B4Co5Mg2 (Pbam) by DFT (r2SCAN) -> incompressibility 209 GPa
BeCoZr (Cmcm) by DFT (r2SCAN) -> incompressibility 154 GPa
FeNbTe3 (P21/m) by r²SCAN+rVV10 -> incompressibility 28 GPa
AlCd3InO6 (R3m) by DFT (r2SCAN) -> incompressibility 138 GPa
HfO5Te (C2/c) by r²SCAN+rVV10 -> incompressibility 215 GPa
BiLa2Te (I41/amd) by r²SCAN+rVV10 -> incompressibility 57 GPa
HfO8Zr3 (P1) by r²SCAN+rVV10 -> incompressibility 216 GPa
Co3Li4Nb2O16Sn3 (Cm) by r²SCAN+U -> incompressibility 130 GPa
LiSc3Ru2 (P4/mmm) by DFT (r2SCAN) -> incompressibility 58 GPa
Ag2AsCuS4 (Pmn21) by DFT (r2SCAN) -> incompressibility 62 GPa
Ba5OSb3 (I4/mcm) by DFT (r2SCAN) -> incompressibility 29 GPa
SZr3 (Cmcm) by DFT-PBEsol -> incompressibility 129 GPa
RuCu2Zn5 (I4/mmm) by DFT (r2SCAN) -> incompressibility 146 GPa
Hf2NbC3 (Immm) by DFT (r2SCAN) -> incompressibility 269 GPa
MgSe4Sm2 (Fd-3m) by DFT (r2SCAN) -> incompressibility 54 GPa
rocksaline MgMoN2 by r²SCAN+rVV10 -> incompressibility 269 GPa
AsGaNi6 (P4/mmm) by DFT (r2SCAN) -> incompressibility 208 GPa
HfN4Sc5 (C2/m) by DFT (r2SCAN) -> incompressibility 154 GPa
Al10CaOs2 (Cmcm) by DFT (r2SCAN) -> incompressibility 122 GPa
Al2Ge3Mn3O12 garnet by r²SCAN+U -> incompressibility 158 GPa
F2O4V3 (Pmn21) by r²SCAN+U -> incompressibility 191 GPa
hP16-tungsten triboride (P63/mmc) by DFT (r2SCAN) -> incompressibility 299 GPa
Co5MgTi4 (P4/mmm) by DFT (r2SCAN) -> incompressibility 129 GPa
LiLa4NiO8 (Cmmm) by r²SCAN+U -> incompressibility 148 GPa